First-principles data

| crystal | space group | case | functional | remark | result |
|---|---|---|---|---|---|
| a-InGaO (In:Ga = 3:1) | - | O atom (bonded to 2 In and 1 Ga; 3.16 Å from the defect) at interstitial H (charge -1; as H on metal; nearest metals In at 1.8 Å, In at 2.3 Å, Ga at 2.4 Å, Ga at 2.6 Å and Ga at 2.9 Å) | HSE06 on r2SCAN geometries | such values missed their lab check; a learned potential made the glass; it may ionize in a larger cell; usually not the lowest form at this charge | C_Q(¹⁷O) 4.93 MHz |
| nitrogen in-diffusion at Cu(110) | - | 1.8 N atoms/nm², from the lowest-energy site within 2.15 Å below the surface to the lowest-energy site at a depth of 2.15–4.3 Å | rev-vdW-DF2 | this method missed its lab check; a host atom moved far off its site; a whole plane shifted sideways, so it may depend on the slab's size | zero-point-exclusive overall barrier height 1.08 eV; zero-point vibrational energy (ZPVE) correction to the barrier height -0.01 eV; prefactor of the rate constant at 300 °C 5.8e+12 s⁻¹ |
| TaB2 | P6/mmm | added W atom, kick-out configuration on an B site | DFT-r2SCAN | - | atomic magnetic moment of tungsten 0 μB; V_rel 29.2 Å^3; shortest W-B interatomic distance 2.02 Å |
| initially bare 4H-SiC(11-20), after adsorbing 7.5 HF per nm² | - | reaction HF(g) → HF(surface, split or whole), 1.07 nm² cell | HSE06//r2SCAN+rVV10 | r2SCAN+rVV10 missed its lab check on metals | ΔE_r averaged over coverage from 0 to this value -3.86 eV; mean differential reaction energy over the coverage step from 3.7 per nm² to this coverage -3.85 eV |
| layered hexagonal AlN (layers constrained to be planar) doped with 18.8% Be on the cation sublattice and charge-compensated by 6.25% vacancies on the N sublattice | - | stress-free, Al39Be9N45 SQS supercell, one configuration | r2SCAN+rVV10 | - | Q_Bader(Al), mean 2.52 e; Q_Bader(Be), mean 1.73 e; Q_Bader(N), mean -2.53 e |
| BN | F-43m | Cu substituting for B, charge 0, spin 1, about C2v symmetry, nucleus: N with 4 B at 1.54 to 1.57 Å, 3.93 Å from the atom with the most spin, mean of 4 alike | DFT-HSE06 | - | isotropic part of the nitrogen-14 hyperfine tensor 1.57 MHz; ¹⁴N anisotropic hyperfine constant b (A∥ = a + 2b) 0.50 MHz; C_Q(¹⁴N) -0.27 MHz; asymmetry parameter η 0.11; N↑ − N↓ in the atom's Voronoi cell 0.014 electrons; net s-electron spin within the atom's projector augmented-wave sphere 0.001 electrons |
| isolated Co adatom at the B-type step (triangular microfacet) on Ir(111) | - | - | RPBE | the same calculation in r2SCAN+rVV10 missed its lab check on metal adatoms | energy change on adsorbing a free atom at the step's foot (negative if bound) -4.083 eV |
| Ni(cyclo[CCHCHCHCH])(NO) adsorbed on Ni-terminated δ-Ni2Si(100) (axes b < a < c) precovered with 15.3 Si per nm² | - | surface cell area 1.05 nm² | rev-vdW-DF2 | this method missed its lab check on clean surfaces; the surface itself rearranges; an adsorbed state may be short-lived; an adsorbate's ring lies on the surface, and has nearly left its metal; it binds differently on the clean surface | change in adsorbate binding energy from the clean surface (positive = weakened, negative = strengthened) -0.68 eV |
| GaN (wurtzite), Mg content 8.33% and Hf content 8.33% of cation sites | - | (0001) layer, 0% biaxial strain, one quasi-random Ga40Mg4Hf4N48 structure, lowest polarization-inversion path found with no constraint on the path, 48 formula units | DFT (LDA) | not checked against measurements | ΔE_sw (switching barrier) 103.7 meV per formula unit |
| RuO2 | P4_2/mnm | Ar diffusing interstitially | DFT-r2SCAN | not checked against measurements; run without spin, though r2SCAN would give the crystal moments; the small cell strains the interstitial, raising its energy; reaching this path from the most stable site may cost more | migration barrier for 3D diffusion without ZPE correction 1.41 eV; ZPE-corrected migration barrier for 3D diffusion 1.39 eV |
| tetragonal (P42/nmc) Hf0.75Zr0.25O2 with Ti on 3.12% of the cation sites | - | stress-free, one quasi-random Hf23Zr8TiO64 cell | DFT-HSE06 | the same calculation in r2SCAN+rVV10 missed its lab check; functionals disagree widely | ε_r^S (static, mean) 72.2; smallest principal value of ε_r^S (static) 18.0; intermediate principal value of the clamped static dielectric tensor 97.2; maximum principal value of the clamped static dielectric tensor (constant strain) 101.3 |
| the reaction SiF2N(CH3)2* → SiFN(CH3)2* + F* on Si-terminated ZrSi2(021) (axes c < a < b) | - | - | harmonic transition-state theory on rev-vdW-DF2 | this method missed its lab check on barriers | log10(k_1/s⁻¹), forward step, T = 200 °C 0.2; log10(k_1/s⁻¹), forward step, T = 300 °C 2.3; log10(k_1/s⁻¹), forward step, T = 400 °C 3.8; log10(k_rev/s⁻¹) at 300 °C, per site at unit coverages 3.1 |
| ligand-exchange pathway from TiH(CH3)Cl2 + SiH4 to TiH2(CH3)Cl + SiH3Cl in the gas phase | - | - | PBE0-D3(BJ)//ωB97X-D3(BJ) | not checked against measurements | heat of reaction ΔH at 298 K 121.8 kJ mol⁻¹ |
| m-phase ZrO2 (P21/c) containing strontium at 6.25% and tantalum at 12.5% of all cations | - | stress-free, Zr26Ta4Sr2O64 SQS supercell, one configuration | r2SCAN+rVV10 | not checked against measurements | minimum pseudocubic lattice parameter 5.144 Å; pseudocubic lattice parameter b_pc, with a_pc ≤ b_pc ≤ c_pc 5.238 Å; longest edge of the pseudocubic cell 5.285 Å |
| nitrided SiO2 layer on the basal faces of 4H-SiC | - | O atom (bonded to 2 Si at 1.59 to 1.60 Å with an angle of 138°; 4.8 Å from the defect's centre; 5.1 Å into the amorphous SiO2 from the interface at the Si face (0001) of 4H-SiC) at an O vacancy (charge 0; 2.3 Å into the amorphous SiO2 from the interface at the C face (000-1) of 4H-SiC) in a stack | r2SCAN ΔSCF on HSE06 geometries | atoms' shifts narrowly missed their lab check; one small model of the interface | O 1s BE shift vs. the same atom without the defect -0.01 eV |
| bare TiN(100) | - | C atom (bonded to 2 H, and to N and Ti of the surface) of intact adsorbed CH2, coverage 0.86 per nm² | RPBE ΔSCF on r2SCAN+rVV10 geometries | not checked against measurements | XPS chemical shift of C 1s vs. C bonded to 4 H in CH4(g) (adsorbate-free surface work function added) -3.48 eV |
| rearranged configuration of the OH-covered amorphous Al2O3 surface after exchange of 1.8 OH groups per nm² for Br | - | reaction OH(surface) + HBr(g) → Br(surface) + H2O(g), 1.11 nm² surface cell | r2SCAN+rVV10 | not checked against measurements; a rebuilt layer, which a real surface needn't reach; one patch of a glass that a learned potential made | mean differential reaction energy over the coverage step from 0.9 per nm² to this coverage -0.03 eV |
| bilayer of a-HfO2 on top of a-Al2O3 | - | O atom (bonded to 3 Al at 1.74 to 2.01 Å; 4.7 Å from the defect's centre; 2.5 Å into the amorphous Al2O3 from the interface) at an O vacancy (charge 0; 0.1 Å into the amorphous Al2O3 from the interface) in a stack | HSE06 ΔSCF | atoms' shifts narrowly missed their lab check; one small model of the interface; a lower structure may be missing | O 1s BE shift vs. the same atom without the defect -0.01 eV |
| layered hexagonal (held flat) ZnO with S on 8.33% of the anion sites | - | stress-free, Zn48O44S4 cell | HSE06 on r2SCAN+rVV10 geometries | this method missed its lab check | computed band-gap energy (counting any defect levels) 2.50 eV |
| a-GaZnO (Ga:Zn = 5:1) | - | O atom (neighbours Ga at 1.82 Å (which has 4 O), Ga at 1.84 Å (4 O), Zn at 1.99 Å (4 O)), no defects, quench #5, broadening = 1 eV, energy calibrated to expt. ZnO peak | LAK with a full core hole on r2SCAN geometries | such values missed their lab check; a learned potential made the glass | photon energy at which the O K-edge absorption cross section first reaches 0.25 Mb 532.89 eV; normalized first moment of the O K-edge XAS spectrum over 528–548 eV 538.74 eV; oxygen K-edge absorption peak energy (1st of 3 peaks) 536.7 eV; energy of the 2nd of 3 maxima in the oxygen K-edge X-ray absorption spectrum 541.7 eV; E_peak (O K-edge absorption, peak 3 of 3) 545.0 eV |
| initially bare α-MoO3(010), after replacing 1.5 O per nm² by S | - | 1.29 nm² cell | r2SCAN+rVV10 | the slab may be too thin | number of cleaved back bonds in the supercell 0 |
| Ge(111) with one H bonded to every outermost Ge atom | - | etch step (*Ge)SiHCl2 + H(g) → *Ge• + SiH2Cl2(g) (H• breaking the last Si-Ge back bond, from the Si side), 1.25 nm² surface cell | rev-vdW-DF2//r2SCAN+rVV10 | r2SCAN+rVV10 missed its lab check on barriers; any barrier to the etchant's arrival is left out; its electronic state is in doubt; semilocal DFT tends to lower or remove radicals' barriers; the saddle covers only a later part of the step | barrier height measured from the initial state of the reaction path 0.16 eV; transition-state energy relative to the separated reactants -1.18 eV; overall barrier including desorption (largest rise from any state to a later one) 0.23 eV |
| the aqueous half-reaction [WO2F3(H2O)]⁻ + e⁻ ⇌ [WOF3(OH)2]²⁻ | - | - | r2SCAN-D4/SMD//B3LYP-D4 with 12 explicit outer waters | the method's mean absolute error on like measurements is 0.30 V | standard reduction potential on the SHE scale -1.30 V |
| decomposition of surface-bound MoO2I2 to surface-bound MoO2I and I on Mo(321) with 16.2 coadsorbed B atoms per nm² | - | surface cell area 1.11 nm² | RPBE//rev-vdW-DF2 | the search may have missed a lower arrangement of the layer; no saddle was found on the path; the top lies below the separated reactants or products | E_a,app along the proposed path (gas-phase reactant as reference) -1.82 eV; shift in the gas-referenced energy maximum of the proposed path relative to the clean surface 2.84 eV |